When a neutral beryllium monovacancy (V(Be)) in BeO (P63/m, No. 176) (36-atom cell) is calculated with r²SCAN, the net magnetic moment of the simulation cell (spin only) is 1.999 μB and the maximum site-projected spin moment is 0.526 μB. We ran r2SCAN+rVV10 on a neutral Li-on-Mn antisite in LiMnSb (P4/nmm) (24-atom cell) (remark: doubtful: the moment doesn't fit the electron count, so bands are partly filled on this k-mesh) and found that its net magnetic moment of the simulation cell (spin only) is 4.439 μB and its maximum site-projected spin moment is 4.323 μB. When a mercury-on-copper substitution (Hg(Cu)) in AgCu2Cl4 (P-42m, No. 111) (1 in 8) is calculated with GGA-PBEsol (remark: doubtful), the net magnetic moment of the simulation cell (spin only) is 1.852 μB. When Zn4In4PO9 (Cm) (far pair) is calculated with HSE (remark: doubtful: the moment doesn't fit the electron count, so bands are partly filled on this k-mesh), the net magnetic moment of the simulation cell (spin only) is 1.5 μB and the maximum site-projected spin moment is 0.481 μB. We ran GGA-PBEsol on a chlorine-on-nitrogen substitution (Cl(N)) in rock-salt AlN (12.5% Cl) (remark: doubtful) and found that its net magnetic moment of the simulation cell (spin only) is 0.336 μB and its maximum site-projected spin moment is 0.044 μB. When a sulfur-on-chlorine substitution (S(Cl)) in Rb2AuCl (R-3m, No. 166) (1 in 7) is calculated with r2SCAN+D4, the net magnetic moment of the simulation cell (spin only) is 1 μB and the maximum site-projected spin moment is 0.855 μB. We ran TM on a calcium-on-zirconium substitution (Ca(Zr)) in K2NiF4-type Ba2ZrO4 (1 in 5) and found that its net magnetic moment of the simulation cell (spin only) is 2 μB and its maximum site-projected spin moment is 0.295 μB. When a calcium-on-lithium substitution (Ca(Li)) in ferroelectric LiTaO3 (R3c, No. 161) (1 in 8) is calculated with TASK (remark: doubtful), the net magnetic moment of the simulation cell (spin only) is 0.258 μB and the maximum site-projected spin moment is 0.068 μB. When a chlorine-on-tellurium substitution (Cl(Te)) (next to 3 Sc) in SrSc2Te4 (P21/m, No. 11) (1 in 16) is calculated with r²SCAN (remark: doubtful), the net magnetic moment of the simulation cell (spin only) is 0.111 μB and the maximum site-projected spin moment is 0.028 μB. When Mn substituting for Si in Si2N2O (Cmc21) (1 in 16) is calculated with mBEEF, the net magnetic moment of the simulation cell (spin only) is 2.999 μB and the maximum site-projected spin moment is 2.656 μB. When a neutral magnesium monovacancy (V(Mg)) (site 2 of 2) in Mg3Ga2Si3N8 (P-4, No. 81) (32-atom cell) is calculated with GGA-PBEsol, the net magnetic moment of the simulation cell (spin only) is 2 μB and the maximum site-projected spin moment is 0.336 μB. When V substituting for Zn in ilmenite-type ZnTiO3 (R-3) (1 in 14) is calculated with GGA-PBEsol, the net magnetic moment of the simulation cell (spin only) is 3 μB and the maximum site-projected spin moment is 1.822 μB. We ran GGA-PBEsol on a neutral gallium monovacancy (V(Ga)) in InGaAl2P4 (R3m, No. 160) (32-atom cell) (remark: doubtful: two programs disagree under PBEsol) and found that its net magnetic moment of the simulation cell (spin only) is 0.992 μB. When a germanium-on-phosphorus substitution (Ge(P)) (6-fold site) in Ca3Al2P4 (C2/c, No. 15) (1 in 16) is calculated with GGA-PBEsol, the net magnetic moment of the simulation cell (spin only) is 0.926 μB and the maximum site-projected spin moment is 0.198 μB. When a magnesium-on-titanium substitution (Mg(Ti)) in tetragonal perovskite BaTiO3 (25% Mg) is calculated with HSE (remark: doubtful), the net magnetic moment of the simulation cell (spin only) is 0.250 μB and the maximum site-projected spin moment is 0.093 μB. We ran r2SCAN+rVV10 on a bismuth-on-sulfur substitution (Bi(S)) in Rb2Pt3S4 (Fmmm, No. 69) (1 in 16) and found that its net magnetic moment of the simulation cell (spin only) is 1 μB and its maximum site-projected spin moment is 0.147 μB. When a neutral sulfur monovacancy (V(S)) (next to 1 La, 2 Na and 3 Sr) in NaSr2LaS4 (P2/m, No. 10) (32-atom cell) is calculated with r2SCAN+D4 (remark: doubtful: the moment doesn't fit the electron count, so bands are partly filled on this k-mesh), the net magnetic moment of the simulation cell (spin only) is 1.046 μB and the maximum site-projected spin moment is 0.054 μB. We ran r2SCAN+D4 on a neutral nitrogen monovacancy (V(N)) (next to 1 Ga and 3 Si) in Zn3Ga2Si3N8 (Cmm2, No. 35) (32-atom cell) (remark: doubtful) and found that its net magnetic moment of the simulation cell (spin only) is 0.333 μB and its maximum site-projected spin moment is 0.034 μB. When a palladium-on-zinc substitution (Pd(Zn)) in beta-ZnMoO4 (1 in 4) is calculated with GGA-PBEsol (remark: doubtful: the moment doesn't fit the electron count, so bands are partly filled on this k-mesh), the net magnetic moment of the simulation cell (spin only) is 1.781 μB and the maximum site-projected spin moment is 0.909 μB. When an iridium-on-zinc substitution (Ir(Zn)) in zinc-blende ZnSe (1 in 16) is calculated with r²SCAN, the net magnetic moment of the simulation cell (spin only) is 3 μB and the maximum site-projected spin moment is 1.600 μB. We ran DFT-LDA on Tl substituting for Pb (site 1 of 2) in Pb3O4 (Pbam) (16.7% Tl) (remark: doubtful) and found that its net magnetic moment of the simulation cell (spin only) is 0.000 μB and its maximum site-projected spin moment is 0.000 μB. When Ge substituting for Cu in CuBS2 (I-42d) (1 in 8) is calculated with r2SCAN+rVV10 (remark: doubtful), the net magnetic moment of the simulation cell (spin only) is 0.407 μB and the maximum site-projected spin moment is 0.099 μB. When a carbon-on-nitrogen substitution (C(N)) (site 3 of 8) in Y2Sc5InN8 (R3m, No. 160) (1 in 24) is calculated with GGA-PBEsol (remark: doubtful: the moment doesn't fit the electron count, so bands are partly filled on this k-mesh), the net magnetic moment of the simulation cell (spin only) is 0.625 μB and the maximum site-projected spin moment is 0.304 μB. When a neutral sodium monovacancy (V(Na)) (3-fold site) in Na3MgHP2O8 (P-1, No. 2) (45-atom cell) is calculated with GGA-PBEsol (remark: doubtful: the moment doesn't fit the electron count, so bands are partly filled on this k-mesh), the net magnetic moment of the simulation cell (spin only) is 0.876 μB and the maximum site-projected spin moment is 0.074 μB.